Computed values

[RPBE] oxygen incorporated interstitially at the asymmetric Σ75 (3 4̄ 0)/(2 1̄1 10) interface between CsCl-type RuAl grains misoriented by 52.2°, number 3 of 127 candidate sites, most stable first, ranked by a machine-learned force field, solute areal density 0.75 nm⁻² (remark: not checked against measurements): ΔE_seg relative to the lowest-energy bulk site in RuAl (negative values favor segregation) = -1.75 eV